Computed values

According to r2SCAN+rVV10, tetragonal Bi2 Cs2 S1 Y2 [I4/mmm, tetragonal] has a L* of 62, a CIELAB a* of -1, a b* coordinate in CIELAB colour space of -2 and a chroma C* of 2.